Computed values

Formula; Space group; System; Method; Remark; Result
bixbyite indium oxide; Ia3̄, no. 206; Ga_In-Zn_In complex, charge -1, on the In site with 6 O at 2.18 Å and the In site with 6 O at 2.13 to 2.23 Å, atom: Ga with 6 O at 1.99 to 2.10 Å, part of the defect; PBEsol ΔSCF on r2SCAN geometries; such values missed their lab check, which had only other elements; core-level Ga 2p binding-energy shift (relative to Ga on In's site at charge 0) -0.46 eV
In-Ga-O in the amorphous phase (In:Ga at. ratio 2:1); -; "Ga atom (neighbours O at 1.88, 1.89, 1.91, 1.92 and 2.15 Å; nearest metal Ga at 2.96 Å), quenched sample no. 7, free of defects"; LAK ΔSCF on r2SCAN geometries; "not checked against measurements; a learned potential made the glass"; core-level Ga 2p binding-energy shift (relative to its element's mean in the defect-free film) -0.44 eV
In-Ga-O in the amorphous phase (In:Ga at. ratio 1:5); -; "Ga atom (with a share of the trapped electrons; neighbours O at 1.85, 1.92 and 1.94 Å; nearest metal Ga at 2.47 Å; 3.11 Å from the defect) at interstitial H (charge -1; as a hydroxyl; nearest metals Ga at 2.6 Å, In at 2.7 Å, Ga at 2.8 Å, Ga at 3.1 Å and Ga at 3.2 Å)"; r2SCAN ΔSCF; "not checked against measurements; a learned potential made the glass; metals trap two of the electrons, and in HSE06 such forms are almost never as stable as charge +1; includes a lasting rearrangement of the glass; without the cell's charged background, about 0.2 eV higher per unit of positive charge"; core-level Ga 2p binding-energy shift (relative to its element's mean in the defect-free film) -0.42 eV
non-crystalline HfO₂ layer over a non-crystalline InGaZn₄O₇ underlayer; -; "Ga atom (bonded to 4 O at 1.83 to 1.88 Å; 3.4 Å from the defect's centre; 4.5 Å into the amorphous InGaZn4O7 from the interface) at N on O's site with added H (charge +6; 4.0 Å into the amorphous InGaZn4O7 from the interface) in a stack"; r2SCAN ΔSCF on HSE06 geometries; "atoms' shifts narrowly missed their lab check; one small model of the interface; includes a wider rearrangement of the stack; an unsure alignment; atoms move off their sites"; core-level Ga 2p binding-energy shift (relative to the same atom without the defect) 0.60 eV
In-Ga-O in the amorphous phase (In:Ga at. ratio 1:2); -; metal with a share of the trapped electrons at an O vacancy (charge 0); HSE06 ΔSCF on r2SCAN geometries; "not checked against measurements; a learned potential made the glass; some sites may ionize in a larger cell; some sites include a lasting rearrangement of the glass"; "core-level Ga 2p binding-energy shift (relative to its element's mean in the defect-free film, mean over 38 sites where that is Ga) -0.40 eV; core-level Ga 2p binding-energy shift (relative to its element's mean in the defect-free film, lowest of 38 sites where that is Ga) -1.20 eV; core-level Ga 2p binding-energy shift (relative to its element's mean in the defect-free film, highest of 38 sites where that is Ga) 0.16 eV; scatter (1σ) of the core-level Ga 2p binding-energy shift (over 38 sites where that is Ga) 0.28 eV; core-level Ga 2p binding-energy shift (relative to its element's mean in the defect-free film, mean over the 32 sites where it's bonded to 3 O) -0.40 eV; core-level Ga 2p binding-energy shift (relative to its element's mean in the defect-free film, mean over the 6 sites where it's bonded to 4 O) -0.41 eV"
amorphous Ga-Zn oxide (Ga:Zn = 2:1); -; "Ga atom (with a share of the trapped electrons; neighbours O at 1.92, 2.02 and 2.03 Å; nearest metal Zn at 2.49 Å; 3.87 Å from the defect) at an O vacancy holding one H (charge -1; as H on metal; the missing O was bonded to 2 Ga and 1 Zn; nearest metals Ga at 1.7 Å, Zn at 2.0 Å, Ga at 2.5 Å, Zn at 3.0 Å and Ga at 3.1 Å)"; LAK ΔSCF on r2SCAN geometries; "not checked against measurements; a learned potential made the glass; metals trap two of the electrons; without the cell's charged background, about 0.2 eV higher per unit of positive charge"; core-level Ga 2p binding-energy shift (relative to its element's mean in the defect-free film) -0.66 eV
amorphous indium gallium zinc oxide with an atomic ratio of In:Ga:Zn = 3:2:1; -; nearest metal to an H on metal at an O vacancy holding two H (charge 0); HSE06 ΔSCF on r2SCAN geometries; "not checked against measurements; a learned potential made the glass; some sites include a lasting rearrangement of the glass"; "core-level Ga 2p binding-energy shift (relative to its element's mean in the defect-free film, mean over 9 sites where that is Ga) -0.02 eV; core-level Ga 2p binding-energy shift (relative to its element's mean in the defect-free film, lowest of 9 sites where that is Ga) -0.19 eV; core-level Ga 2p binding-energy shift (relative to its element's mean in the defect-free film, highest of 9 sites where that is Ga) 0.25 eV; scatter (1σ) of the core-level Ga 2p binding-energy shift (over 9 sites where that is Ga) 0.14 eV"
amorphous In-Ga oxide (In:Ga = 1:1); -; "Ga atom (with a share of the trapped electrons; neighbours O at 1.89, 1.89 and 1.96 Å; nearest metal Ga at 2.66 Å; 1.53 Å from the defect) at an O vacancy (charge 0; the missing O was bonded to 3 Ga; nearest metals Ga at 1.5 Å, Ga at 1.6 Å, Ga at 2.4 Å, In at 3.4 Å and Ga at 3.4 Å)"; HSE06 ΔSCF on r2SCAN geometries; "not checked against measurements; a learned potential made the glass"; core-level Ga 2p binding-energy shift (relative to its element's mean in the defect-free film) -0.42 eV
non-crystalline Ga₂O₃; -; "Ga atom (neighbours O at 1.85, 1.87 and 1.91 Å; H at 1.54 Å; nearest metal Ga at 3.02 Å; 1.54 Å from the defect) at interstitial H (charge -1; as H on metal; nearest metals Ga at 1.5 Å, Ga at 2.2 Å, Ga at 2.7 Å, Ga at 2.8 Å and Ga at 2.9 Å)"; r2SCAN ΔSCF; "not checked against measurements; a learned potential made the glass; usually not the lowest form at this charge; without the cell's charged background, about 0.2 eV higher per unit of positive charge"; core-level Ga 2p binding-energy shift (relative to its element's mean in the defect-free film) -0.29 eV
Al₂O₃ on (0001) GaN; -; "Ga atom (bonded to 4 N at 1.84 to 1.98 Å; 3.1 Å from the defect's centre; 4.2 Å into the GaN from the interface at the N face (000-1) of GaN) at a Ga vacancy (charge -3; 4.2 Å into the GaN from the interface at the N face (000-1) of GaN) in a stack"; PBEsol ΔSCF on HSE06 geometries; "atoms' shifts narrowly missed their lab check; one small model of the interface; the glass has partly ordered"; "core-level Ga 2p binding-energy shift (relative to the mean line inside the GaN without the defect) -1.34 eV; initial-state part of the Ga 2p shift (relative to the mean line inside the GaN without the defect) -1.35 eV; final-state (screening) part of the Ga 2p shift (relative to the mean line inside the GaN without the defect) 0.01 eV"
Ga-Zn-O in the amorphous phase (Ga:Zn at. ratio 1:2); -; "Ga atom (neighbours O at 1.85, 1.87 and 1.88 Å; H at 1.65 Å; nearest metal Zn at 2.97 Å; 1.65 Å from the defect) at an O vacancy holding two H (charge +2; as one H on metal and a hydroxyl; the missing O was bonded to 1 Ga and 3 Zn; nearest metals Ga at 1.7 Å, Zn at 2.1 Å, Zn at 2.3 Å, Zn at 2.9 Å and Ga at 3.4 Å)"; HSE06 ΔSCF on r2SCAN geometries; "not checked against measurements; a learned potential made the glass; without the cell's charged background, about 0.2 eV higher per unit of positive charge"; core-level Ga 2p binding-energy shift (relative to its element's mean in the defect-free film) 0.67 eV
magnesium oxide; -; Ga_Mg-Ga_Mg complex, charge 0, atom: Ga with 6 O at 2.00 to 2.09 Å, part of the defect; PBEsol ΔSCF on r2SCAN geometries; "such values missed their lab check, which had only other elements; less sure, as charge may have moved towards the hole"; core-level Ga 2p binding-energy shift (relative to Ga on Mg's site at charge +1) -0.60 eV
gallium nitride; -; Li_Ga-O_N complex, charge -1, atom: Ga with 3 N at 1.92 to 1.93 Å and 1 O at 1.95 Å, 2.0 Å from the defect; HSE06 ΔSCF on r2SCAN geometries; such values missed their lab check, which had only other elements; core-level Ga 2p binding-energy shift (relative to the perfect crystal) 0.08 eV
Ga-Zn-O in the amorphous phase (Ga:Zn at. ratio 5:1); -; "Ga atom (neighbours O at 1.79, 1.84, 1.84 and 1.89 Å; nearest metal Ga at 2.83 Å), quenched sample no. 8, free of defects"; r2SCAN ΔSCF; "not checked against measurements; a learned potential made the glass"; core-level Ga 2p binding-energy shift (relative to its element's mean in the defect-free film) -0.36 eV
amorphous indium gallium zinc oxide with an atomic ratio of In:Ga:Zn = 1:2:1; -; "Ga atom (neighbours O at 1.81, 1.87, 1.87 and 1.93 Å; nearest metal Zn at 2.99 Å), quenched sample no. 7, free of defects"; HSE06 ΔSCF on r2SCAN geometries; "not checked against measurements; a learned potential made the glass"; core-level Ga 2p binding-energy shift (relative to its element's mean in the defect-free film) 0.25 eV
amorphous Ga-Zn oxide (Ga:Zn = 1:5); -; "Ga atom (neighbours O at 1.81, 1.82, 1.86 and 1.87 Å; nearest metal Zn at 2.91 Å), defect-free, quenched sample 6"; LAK ΔSCF on r2SCAN geometries; "not checked against measurements; a learned potential made the glass"; core-level Ga 2p binding-energy shift (relative to its element's mean in the defect-free film) -0.15 eV
fully strained Al₀.₂₅Ga₀.₇₅N epilayer on GaN(0001); -; "Ga atom (bonded to 1 H at 1.68 Å and 3 N at 1.91 to 1.93 Å; bonded to the added H; 0.9 Å into the GaN from the interface at the Ga face (0001) of GaN) at an N vacancy with added H (charge 0; 0.9 Å into the GaN from the interface at the Ga face (0001) of GaN) in a stack"; PBEsol ΔSCF on HSE06 geometries; "atoms' shifts narrowly missed their lab check; one small model of the interface; the alloy is an ordered stand-in"; "core-level Ga 2p binding-energy shift (relative to the same atom without the defect) 0.27 eV; initial-state part of the Ga 2p shift (relative to the same atom without the defect) 0.50 eV; final-state (screening) part of the Ga 2p shift (relative to the same atom without the defect) -0.23 eV"
Ga-Zn-O in the amorphous phase (Ga:Zn at. ratio 1:1); -; "Ga atom (with a share of the trapped electrons; neighbours O at 1.84, 1.91 and 2.04 Å; nearest metal Zn at 2.41 Å; 4.08 Å from the defect) at interstitial H (charge -1; as a hydroxyl; nearest metals Zn at 2.2 Å, Ga at 2.5 Å, Zn at 2.5 Å, Zn at 2.7 Å and Ga at 3.0 Å)"; LAK ΔSCF on r2SCAN geometries; "not checked against measurements; a learned potential made the glass; metals trap two of the electrons; without the cell's charged background, about 0.2 eV higher per unit of positive charge"; core-level Ga 2p binding-energy shift (relative to its element's mean in the defect-free film) -1.10 eV
amorphous indium gallium zinc oxide with an atomic ratio of In:Ga:Zn = 1:4:1; -; "Ga atom (with a share of the trapped electrons; neighbours O at 1.89, 1.94 and 2.01 Å; nearest metal Ga at 2.56 Å; 1.5 Å from the defect) at an O vacancy holding one H (charge -1; as H on metal; the missing O was bonded to 3 Ga and 1 Zn; nearest metals Ga at 1.5 Å, Ga at 1.8 Å, Zn at 2.2 Å, Ga at 2.4 Å and Zn at 3.4 Å)"; HSE06 ΔSCF on r2SCAN geometries; "not checked against measurements; a learned potential made the glass; it may ionize in a larger cell; metals trap two of the electrons, and in HSE06 such forms are almost never as stable as charge +1; without the cell's charged background, about 0.2 eV higher per unit of positive charge"; core-level Ga 2p binding-energy shift (relative to its element's mean in the defect-free film) -0.84 eV
amorphous In-Ga-Zn oxide (In:Ga:Zn = 2:1:2); -; "Ga atom (neighbours O at 1.79, 1.82, 1.84 and 1.90 Å; nearest metal In at 2.83 Å; 2.52 Å from the defect) at an O vacancy (charge +2; the missing O was bonded to 2 In, 1 Ga and 1 Zn; nearest metals Zn at 2.0 Å, Ga at 2.5 Å, In at 2.6 Å, In at 2.7 Å and Ga at 2.8 Å)"; LAK ΔSCF on r2SCAN geometries; "not checked against measurements; a learned potential made the glass; without the cell's charged background, about 0.2 eV higher per unit of positive charge"; core-level Ga 2p binding-energy shift (relative to its element's mean in the defect-free film) 0.26 eV
Si3N4 on the polar faces of Al0.25Ga0.75N; -; "Ga atom (bonded to 4 N at 1.93 to 1.95 Å; 3.0 Å from the defect's centre; 3.3 Å into the Al0.25Ga0.75N from the interface at the metal face (0001) of Al0.25Ga0.75N) at interstitial H (charge +1; 1.4 Å into the Al0.25Ga0.75N from the interface at the metal face (0001) of Al0.25Ga0.75N) in a stack"; PBEsol ΔSCF on HSE06 geometries; "atoms' shifts narrowly missed their lab check; one small model of the interface"; "core-level Ga 2p binding-energy shift (relative to the same atom without the defect) 0.37 eV; initial-state part of the Ga 2p shift (relative to the same atom without the defect) 0.38 eV; final-state (screening) part of the Ga 2p shift (relative to the same atom without the defect) -0.01 eV"